HSE06 hybrid DFT run on Si_C near the 4H-SiC(1-100)/SiO₂ interface, 4H-SiC side of interface 1, depth 5.6 Å, site with 4 Si neighbors (remark: one site in one model; this method missed its lab check) finished: vertical charge transition level (charge +1 to 0) above the valence-band maximum of 4H-SiC = 0.82 eV, lattice relaxation energy following the vertical +1 → 0 transition = 0.40 eV, vertical charge transition level (charge 0 to +1) above the valence-band maximum of 4H-SiC = 0.10 eV, lattice relaxation energy following the vertical 0 → +1 transition = 0.32 eV, mass-weighted distortion ΔQ (+1/0) = 1.2 amu^½ Å